{"formula": "hydroxylated (101) face of α-cristobalite (SiO2) bearing 4.9 Q³ silanols per nm²", "case": "etch step (*CH2)SiF3 + HF(g) + NH3(g) → *CH3 + NH3(g) + SiF4(g) (HF breaking the last Si-C back bond, with NH3 as the proton's relay), 1.63 nm² cell", "xc": "RPBE//r²SCAN+rVV10", "remark": "r2SCAN+rVV10 missed its lab check on barriers; a barrierless path may exist; a higher saddle may lie on the way; the saddle covers only a later part of the step", "transition-state energy relative to the separated reactants [eV]": 0.62}
{"formula": "wurtzite ZnO", "sg": "P63mc", "case": "Ag on Zn's site next to interstitial Li, charge +1, Cs symmetry", "xc": "PBEsol at r²SCAN's lattice", "average distance between the defect Li atom and 2 neighboring O atoms [Å]": 1.840}
{"formula": "yttrium-doped P6₃mc ZnO with 1.39% substitution on the zinc sublattice (5.9×10²⁰ dopant atoms/cm³)", "case": "periodic array of neutral dopants, at the undoped r2SCAN lattice, no spin-orbit coupling", "xc": "TASK on r²SCAN geometries", "remark": "not checked against measurements", "EF relative to the CB edge [eV]": 0.781}
{"formula": "GaP", "case": "Si at the Ga position complexed with Te at the P position, charge +1, spin 1/2, about C3v symmetry", "xc": "DD-PBE0 on HSE06 geometries", "remark": "this charge is never the stable one", "total gallium spin population [electrons]": 0.29, "total phosphorus spin population [electrons]": 0.28, "total silicon spin population [electrons]": 0.39, "total tellurium spin population [electrons]": 0.03}
{"formula": "ZrN", "sg": "Fm-3m", "case": "in shear on (110) along [001], other stresses relaxed", "xc": "r²SCAN", "remark": "past the first instability in r2SCAN", "Zr-N bond length (most elongated bond of this type) under a shear strain of 35% [Å]": 2.380, "Zr-N bond length (most elongated bond of this type) under a shear strain of 38.5% [Å]": 2.407, "Zr-N bond length (most elongated bond of this type) under a shear strain of 42% [Å]": 2.440, "Zr-N bond length (most elongated bond of this type) under a shear strain of 43.8% [Å]": 2.459}
{"formula": "gaseous In(EtCp)Me2", "case": "name: (ethylcyclopentadienyl)dimethylindium", "xc": "G0W0@ωB97X-D3(BJ)//ωB97X-D3(BJ)", "remark": "not checked against measurements", "ionization energy of occupied level 2, counted from the highest, degenerate levels grouped [eV]": 9.5, "ionization energy of occupied level 3, counted from the highest, degenerate levels grouped [eV]": 11.0, "ionization energy of occupied level 4, counted from the highest, degenerate levels grouped [eV]": 11.9, "ionization energy of occupied level 5, counted from the highest, degenerate levels grouped [eV]": 12.8, "ionization energy of occupied level 6, counted from the highest, degenerate levels grouped [eV]": 13.3, "ionization energy of occupied level 7, counted from the highest, degenerate levels grouped [eV]": 13.7}
{"formula": "4H-SiC", "sg": "P63mc", "case": "Ga on Si's site next to Si on C's site, 4H polytype, charge 0, spin 1/2, on the hexagonal site of Si and the quasi-cubic site of C, about Cs symmetry, nucleus: C with 3 Si at 1.85 to 1.86 Å and 1 Ga at 1.95 Å, 3.28 Å from the atom with the most spin", "xc": "r²SCAN on HSE06 geometries", "remark": "in a test radical the isotropic part was over 25% off the all-electron value", "¹³C isotropic hyperfine parameter a_iso [MHz]": 8.73, "anisotropic ¹³C HFC A_aniso (A∥ = A_iso + 2A_aniso) [MHz]": 4.82}
{"formula": "α-Al2O3", "case": "Hf at the Al position, charge -1, no free-carrier scattering, 1e20 defects/cm³, averaged over directions", "xc": "PBEsol (partly with r²SCAN force constants) + T-matrix and Boltzmann transport", "remark": "the same calculation in r2SCAN missed its lab check on dopants that give free carriers; the defect's scattering is probably a little low; may not be converged in the phonon mesh", "phonon thermal conductivity kph at 300 K for a Casimir length of 20 nm [W/mK]": 9.54, "phonon thermal conductivity kph at 300 K for a Casimir length of 100 nm [W/mK]": 13.6, "phonon thermal conductivity kph at 300 K for a Casimir length of 1000 nm [W/mK]": 18.2}
{"formula": "single Zn atom adsorbed at the B step edge (triangular microfacet) of Ti(0001)", "xc": "transition-state theory on PBEsol", "remark": "the same calculation in r2SCAN+rVV10 missed its lab check on barriers; only a scale, as the barrier is under 3 kT", "adatom jump rate per path on the terrace at 250 °C [s⁻¹]": 1.6e+11, "adatom jump rate per path on the terrace at 400 °C [s⁻¹]": 2.9e+11}
{"formula": "ferroelectric orthorhombic HfO2", "case": "In at the Hf position, charge 0, spin 1/2, about C1 symmetry, nucleus: Hf with 7 O at 2.05 to 2.20 Å, 2.14 Å from the atom with the most spin", "xc": "HSE", "remark": "a lower, rearranged state exists; the electron may be partly the host's own; the isotropic part lacks core polarization", "Hf-177 isotropic HFCC [MHz]": -10.5, "axial part (A∥ − A_iso)/2 of the ¹⁷⁷Hf hyperfine tensor [MHz]": -0.31}
{"formula": "cyclo[C(CHCH3)CHCHCHCH]* + * → cyclo[C(CCH3)CHCHCHCH]* + H* on CoSi2(110) (Co/Si-terminated)", "xc": "harmonic transition-state theory on RPBE//rev-vdW-DF2", "remark": "the surface itself rearranges", "log10(k_rev/s⁻¹) at 300 °C, per site at unit coverages": 3.8}
{"formula": "MgO (100) surface, no adsorbates", "case": "reaction MgCl2(THF)* + 2 H* (on O) → Mg vacancy holding 2 H + MgCl2(THF)(g) at a top Mg atom (originally bonded to 5 O), 1.41 nm² cell", "xc": "RPBE//r²SCAN+rVV10", "remark": "not checked against measurements; a state may be metastable", "energy required for desorption of the etch product [eV]": 1.28}